Q: What does r²SCAN+rVV10//rev-vdW-DF2 give for BF3 on Mo(110) (remark: the same calculation in rev-vdW-DF2 missed its lab check on binding energies)?
A: The harmonic free energy of adsorption at 10 Pa (200 °C) is 0.30 eV, the harmonic free energy of adsorption at 10 Pa (300 °C) is 0.54 eV and the harmonic free energy of adsorption at 10 Pa (400 °C) is 0.78 eV.

Q: What does optB88-vdW//rev-vdW-DF2 give for BH2OC(CH3)(CHC(CH3)(O)) adsorbed on the Ru (10-15) facet (remark: the same calculation in rev-vdW-DF2 missed its lab check on binding energies)?
A: The harmonic free energy of adsorption at 10 Pa (200 °C) is -1.56 eV, the harmonic free energy of adsorption at 10 Pa (300 °C) is -1.25 eV and the harmonic free energy of adsorption at 10 Pa (400 °C) is -0.94 eV.